Computed values

Formula & Case & Functional & Remark & Result \\
\hline
Ga-Zn-O in the amorphous phase (Ga:Zn at. ratio 1:1) & O atom (bonded to 1 Ga and 3 Zn; 2.52 Å from the defect) at an O vacancy holding one H (charge -1; as H on metal; the missing O was bonded to 1 Ga and 3 Zn; nearest metals Zn at 1.7 Å, Ga at 1.7 Å, Zn at 1.8 Å, Zn at 2.1 Å and Zn at 3.7 Å) & HSE06 on r²SCAN geometries & such values missed their lab check; a learned potential made the glass; it may ionize in a larger cell; metals trap two of the electrons; the sign means little, as η is near 1 & quadrupole coupling C_Q of ¹⁷O 2.04 MHz \\
In-Ga-O in the amorphous phase (In:Ga at. ratio 1:2) & O atom (bonded to 3 Ga; 3.15 Å from the defect) at an O vacancy (charge 0; the missing O was bonded to 2 In and 1 Ga; nearest metals In at 1.8 Å, Ga at 1.8 Å, In at 2.5 Å, Ga at 3.6 Å and Ga at 3.6 Å) & r2SCAN meta-GGA & such values missed their lab check; a learned potential made the glass & quadrupole coupling C_Q of ¹⁷O 4.93 MHz; field-gradient asymmetry η 0.28 \\
a-InGaZnO (In:Ga:Zn = 2:3:1) & O atom (bonded to 1 In, 1 Ga and 1 Zn; 2.77 Å from the defect) at an O vacancy holding one H (charge +1; as H on metal; the missing O was bonded to 1 In, 1 Ga and 1 Zn; nearest metals In at 1.7 Å, Zn at 2.1 Å, Ga at 2.4 Å, In at 3.2 Å and In at 3.4 Å) & HSE06 on r²SCAN geometries & such values missed their lab check; a learned potential made the glass; includes a lasting rearrangement of the glass & quadrupole coupling C_Q of ¹⁷O 4.06 MHz \\
Ga-Zn-O in the amorphous phase (Ga:Zn at. ratio 2:1) & O atom (bonded to 2 Ga and 1 Zn; 3.24 Å from the defect) at an O vacancy with one H 3.6 Å away (charge -1; as H on metal; the missing O was bonded to 2 Ga and 1 Zn; the metals nearest to the vacant site are Ga at 1.5 Å, Ga at 1.6 Å, Zn at 2.1 Å, Ga at 3.2 Å and Ga at 3.2 Å) & HSE06 on r²SCAN geometries & such values missed their lab check; a learned potential made the glass; metals trap two of the electrons; includes a lasting rearrangement of the glass & quadrupole coupling C_Q of ¹⁷O 5.57 MHz \\